VNbCSn in P-6m2 was studied in r2SCAN, where its volume equals 14.6 Å3/atom.

Within HSE06, the (001) surface of Ir2In5 in C2/c (11.4 Å film) is found to have a DOS within ~0.2 eV of EF of 0.286 states/eV per atom.

Within r2SCAN+rVV10, Pb4CdS5(001) surface in I4/m, #87 (slab thickness = 5.9 Å) is found to have a CBM depth below vacuum of 2.70 eV.

Within rMS-RPBEl, MnNiSn(11-20) surface in P63/mmc, #194 (slab thickness = 8.6 Å) is found to have a magnetic moment of 1.41 μB per atom.

Within r2SCAN, a neutral Ni antisite on the Si site in Y2NiSi3 in P6/mmm, #191 (24 atoms/cell) is found to have a mean outward relaxation of the nearest neighbours around the defect of -0.052 angstrom and a maximum host-atom displacement of 0.079 angstrom.

Within PET-OMat-S (machine-learned potential), FeCo6Ga5(010) surface in Cmmm, #65 (slab thickness = 6.0 Å) is found to have a surface energy σ of 1.41 J/m².

Within PBEsol, Mg3WRh4(100) surface in I4/mmm, #139 (slab thickness = 6.5 Å) is found to have a surface energy σ of 1.97 J/m².

Within PBEsol+DMFT, NdCoAsO(101) surface in P4/nmm, #129 (slab thickness = 3.5 Å) is found to have a long-time d-shell moment in the paramagnet (maximum over sites) of 0.189 Bohr magnetons, a largest instantaneous d-shell magnetic moment of 1.420 Bohr magnetons and a quasiparticle mass renormalization of 1.514.

The (010) surface of WMo2Ge6 in Immm (16.4 Å film) was studied in MS1, where its vacuum work function equals 4.46 eV.

Within PET-OMat-S (machine-learned potential), neutral H at an interstitial site in InGaMgO4 in R3m, #160 (28-atom host supercell, chemical potentials taken from the elemental phases) is found to have a ΔEf of 1.26 eV.

Within PBEsol, Mg4PdZn2(0001) surface in R-3m, #166 (slab thickness = 14.4 Å) is found to have a vacuum work function of 3.43 eV.

Within r2SCAN, V3W in P4/mmm, #123 is found to have a unit-cell edge length a of 4.283 angstrom and a cell parameter along the c axis of 3.033 angstrom.

Cu-site Pd (site 1 of 2) in Cu6ZnGa in P-6m2, #187 (substituted fraction x = 1/18) was studied in AM05, where its DOS within ~0.4 eV of EF equals 0.281 states/eV per atom.

Cd substituting for Mn in VCr2Mn in I4/mmm (1 in 8) was studied in r2SCAN+rVV10, where its substitution energy E_sub equals 2.84 eV.

A neutral S interstitial in MnS2 in Pm (24-atom cell) was studied in OFR2, where its DOS within ~0.4 eV of EF equals 0.240 states/eV per atom, its net spin magnetization integrated over the cell equals 0.000 Bohr magnetons and its maximum site-projected spin moment equals 2.724 Bohr magnetons.

NaCuClI in P3m1 was studied in r2SCAN, where its calculated largest gap near EF equals 1.959 eV and its calculated E_gap (HOMO-LUMO) equals 1.959 eV.

A neutral I interstitial in AgCu2I4 in P-42m (28-atom cell) was studied in vdW-DF, where its DOS within ~0.4 eV of EF equals 0.742 states/eV per atom.

Ti5NbAl2C4 in P-3m1, #164 was studied in r2SCAN+SOC, where its DOS within ~0.4 eV of EF equals 0.319 states/eV per atom.

Within HSE06, a (010) film of BeZnTe2 (approximately 8 Å in thickness, {11-20}-oriented with respect to the parent hexagonal axes) is found to have a CBM depth below vacuum of 2.87 eV.

Ga substituting for Si in SiP2O7 in P21/c (1 in 4) was studied in BLYP (remark: doubtful: it includes the strain energy of another functional's geometry), where its substitution energy E_sub equals 3.81 eV.

Within r2SCAN, WCoGe in P-62m, #189 is found to have a magnetic moment of 0.51 μB per atom.

Within PBEsol, a neutral Zr antisite on the Te site (next to 2 Ti and 1 Zr) in a sheet of Zr2TiTe6 (27 atoms/cell) is found to have a DOS within ~0.4 eV of EF of 0.608 states/eV per atom.

Within PBEsol, NiAu4Cu2 in I4/mmm, #139 is found to have a DOS within ~0.4 eV of EF of 0.474 states/eV per atom.

A sheet of VOCl in Pmmn (1 layer) was studied in r2SCAN+rVV10, where its CBM depth below vacuum equals 5.57 eV.

NdTl3 in Pm-3m, #221 was studied in PBEsol+SOC, where its DOS within ~0.4 eV of EF equals 1.871 states/eV per atom, its maximum site-projected spin moment equals 3.144 Bohr magnetons and its maximum absolute site-resolved orbital moment m_orb equals 2.498 Bohr magnetons.

Within PBEsol, Se-site Te in MnFe3Se4 in P-42m, #111 (substituted fraction x = 1/16) is found to have a DOS within ~0.4 eV of EF of 0.970 states/eV per atom, a spin polarization ratio near the Fermi energy of -26.98 %, a net spin magnetization integrated over the cell of 0.911 Bohr magnetons and a maximum site-projected spin moment of 2.308 Bohr magnetons.

Within HSE06, Mg substituting for Mn in NbVMn2 in P4/mmm (6.25% Mg) is found to have a DOS within ~0.4 eV of EF of 0.300 states/eV per atom.

Within PBEsol, Sn-site Ir in kesterite Cu2ZnSnSe4 in I-4, #82 (x_Ir = 12.5%) (remark: doubtful) is found to have a net spin magnetization integrated over the cell of 0.098 Bohr magnetons and a maximum site-projected spin moment of 0.026 Bohr magnetons.

GeSi5 in P2/c, #13 was studied in HSE06, where its calculated energy gap equals 1.08 eV.

Cd3ZnSSe3 in Amm2, #38 was studied in r2SCAN, where its unit-cell edge length a equals 4.195 angstrom, its length of lattice vector b equals 8.423 angstrom and its cell parameter along the c axis equals 11.94 angstrom.

Within vdW-DF2, V2GeO6 in C2/m, #12 is found to have a DOS within ~0.2 eV of EF of 0.558 states/eV per atom, a spin polarization ratio near the Fermi energy of 99.07 % and a maximum site-projected spin moment of 0.968 Bohr magnetons.

Vanadium-site Mo in VW2GeSi5 in I4mm, #107 (substituted fraction x = 1/4) was studied in PBEsol, where its substitution energy E_sub equals -0.09 eV.